crystal  system  method  remark  result
bare amorphous Al2O3  top Al atom (originally bonded to 3 O) carrying 1 acnac (the surface has 1 H on its O atoms; acnac = 4-iminopent-2-en-2-olate), 1.11 nm² cell  r2SCAN+rVV10  one patch of a glass that a learned potential made  q$_{Bader}$(Al) 2.59 e; total Bader charge of the ligands -0.85 e; Δz(Al), outward positive 0.40 Å; minimum bond length of the Al atom to the surface 1.77 Å; number of surface atoms still bonded to the Al atom 3
bare Ru(0001) slab  MoO2Cl2 adsorbed on a full inhibitor layer of 3-hexyne (bound by hexyne → C6H9* + ½ H2; 3.2 per nm²), less one molecule per cell,, supercell area 1.57 nm², p$_{gas}$ = 10 Pa  transition-state theory on rev-vdW-DF2//r2SCAN+rVV10  not checked against measurements; with estimated vibrations  log10 of the equilibrium site occupancy (fraction of sites) by the intact molecule at 400 °C, neglecting reactions -9.8
atomic H adsorbed on hydroxylated β-Ga2O3(010), with 5.8 terminal OH and 5.8 bridging OH per nm²  adsorbate loading of 0.73 per nm²  r2SCAN+rVV10  a self-trapped state could be lower; the gap nearly closes, so it's sensitive to the cell and method  shortest adsorbate–surface H–O distance 0.97 Å
D022 TaPd$_{3}$  -  r2SCAN+SOC  not checked against measurements  aa component of the squared intraband plasma frequency, (ħω_p,aa)² 22.3 eV²; ħ²ω_p² (Drude, E ∥ c) 15.4 eV²